Calculated properties

- MoReS4 (space group P-3m1), at 0.5 GPa: LDA DOS within ~0.4 eV of E_F 0.559 states/eV per atom
- ScAu₆Zn (space group Cm): AM05 DOS within ~0.4 eV of E_F 0.467 states/eV per atom
- Au7Ag2In2 (space group C2/m), -0.5% uniaxial strain along [001]: TM DOS within ~0.4 eV of E_F 0.312 states/eV per atom
- Ag3TeSe4 (space group C2/m), C2/m order with 42% unlike pairs: GGA-PBEsol DOS within ~0.4 eV of E_F 0.445 states/eV per atom
- Y₃Li₄Ge₄ (space group Immm), cell parameters taken from Y₃Cu₄Ge₄: vdW-DF-cx DOS within ~0.4 eV of E_F 0.241 states/eV per atom
- VMo2NbSe8 (space group P2/m): GGA-PBEsol DOS within ~0.4 eV of E_F 0.704 states/eV per atom
- TaTi2Mo13 (space group P4/mmm): r²SCAN (remark: doubtful) DOS within ~0.4 eV of E_F 0.561 states/eV per atom
- Nb₃SnS₆ (space group P6₃22): r²SCAN DOS within ~0.4 eV of E_F 0.327 states/eV per atom
- AgNi₈In₃ (space group R3m), cell parameters taken from AgCu₈In₃: BEEF-vdW DOS within ~0.4 eV of E_F 1.212 states/eV per atom, spin polarisation in the vicinity of the Fermi level -18.04 %, maximum local spin moment 0.225 μB
- Ge3Sc2Se3Te3 (space group R3m), at 2 GPa: LDA DOS within ~0.4 eV of E_F 0.241 states/eV per atom
- LiZr₃C₂ (space group P6₃/mmc): r²SCAN DOS within ~0.4 eV of E_F 0.544 states/eV per atom
- Sn4Zn2S3Se3 (space group C2/m), on the lattice of Pb4Zn2S3Se3: GGA-PBEsol DOS within ~0.4 eV of E_F 0.131 states/eV per atom
- ZrCr₂Se₈ (space group P3̄m1): r2SCAN+rVV10 DOS within ~0.4 eV of E_F 0.574 states/eV per atom
- Y₄Hf₂As₅P (space group Cm), uniaxial [010] strain of -2.4%: r²SCAN DOS within ~0.4 eV of E_F 0.263 states/eV per atom, energy difference ΔE with respect to the unstrained lattice 6.133 meV/atom, uniaxial stress (tension positive) -3.638 GPa
- Ag₂SnBiTe₄ (space group P2/m): r2SCAN-L DOS within ~0.4 eV of E_F 0.292 states/eV per atom
- Co₃CuSe₄S₄ (space group C2/m): GGA-PBEsol DOS within ~0.4 eV of E_F 0.543 states/eV per atom
- CrHgO₂ (space group R3̄m), moments alternating up-down-up-down: r²SCAN DOS within ~0.4 eV of E_F 0.552 states/eV per atom, maximum local spin moment 2.466 μB, magnetic energy difference ΔE vs. the FM-start calculation 103.8 meV per Cr atom
- Cr3FeCo4 (space group P2/m): SG4 DOS within ~0.4 eV of E_F 1.083 states/eV per atom
- Ti2Ta2Se7Te (space group Pm), -1% biaxial strain in the (001) plane: r2SCAN+D3(BJ) DOS within ~0.4 eV of E_F 0.420 states/eV per atom, energy difference ΔE with respect to the unstrained lattice 2.320 meV/atom, direction-averaged in-plane stress σ_ip (positive for tension) -1.581 GPa
- CoNiZnO₄ (space group Imma): r²SCAN DOS within ~0.4 eV of E_F 0.286 states/eV per atom, spin polarisation in the vicinity of the Fermi level 81.94 %, maximum local spin moment 1.004 μB
- Nb₆Fe₇ (space group R3̄m), cell parameters taken from Nb₆V₇: GGA-PBEsol DOS within ~0.4 eV of E_F 1.227 states/eV per atom, spin polarisation in the vicinity of the Fermi level -3.11 %, maximum local spin moment 1.928 μB
- MnPt₉Au₂ (space group P4/mmm), +1.5% (100) biaxial strain: r²SCAN DOS within ~0.4 eV of E_F 0.824 states/eV per atom, spin polarisation in the vicinity of the Fermi level 1.89 %, maximum local spin moment 4.129 μB
- CoCu₄Sn₇ (space group Cmm2): GGA-PBEsol DOS within ~0.4 eV of E_F 0.505 states/eV per atom
- Cr2Ti3Hf2N7 (space group R3m): LDA DOS within ~0.4 eV of E_F 0.429 states/eV per atom, spin polarisation in the vicinity of the Fermi level 3.78 %, maximum local spin moment 2.213 μB
- UPd2Si2 (space group I4/mmm): rVV10 DOS within ~0.4 eV of E_F 1.282 states/eV per atom, maximum local spin moment 1.966 μB [measured: ordered moment = 1.9 μB (ThCr2Si2 type, for U, 8 K, elastic neutron scattering)]
- NbSn₃Se₆Te₂ (space group P3m1): rev-vdW-DF2 DOS within ~0.4 eV of E_F 0.619 states/eV per atom
- Ti₂VMoSe₈ (space group Cm): HSE DOS within ~0.4 eV of E_F 0.183 states/eV per atom, spin polarisation in the vicinity of the Fermi level 20.45 %, maximum local spin moment 1.182 μB
- Bi₂Sn₃Sb₆ (space group R3m), at 2 GPa: GGA-PBEsol DOS within ~0.4 eV of E_F 0.415 states/eV per atom
- Ti₆TaAl₅ (space group Cmmm): vdW-DF-cx DOS within ~0.4 eV of E_F 0.884 states/eV per atom
- TaNb₅P₆ (space group Amm2), (100)-plane biaxial strain: -3%, cell clamped out of plane: r²SCAN DOS within ~0.4 eV of E_F 0.240 states/eV per atom, energy difference ΔE with respect to the unstrained lattice 39.01 meV/atom, direction-averaged in-plane stress σ_ip (positive for tension) -13.68 GPa
- NbW₃S₃Se₅ (space group P3m1), (0001)-plane biaxial strain: +2%, cell clamped out of plane: rev-vdW-DF2 DOS within ~0.4 eV of E_F 0.259 states/eV per atom, energy difference ΔE with respect to the unstrained lattice 10.94 meV/atom, direction-averaged in-plane stress σ_ip (positive for tension) 4.445 GPa
- Al3B3Sb4As2 (space group P3m1), -0.8% biaxial strain in the (0001) plane: r²SCAN DOS within ~0.4 eV of E_F 0.091 states/eV per atom, energy difference ΔE with respect to the unstrained lattice 1.454 meV/atom, direction-averaged in-plane stress σ_ip (positive for tension) -1.316 GPa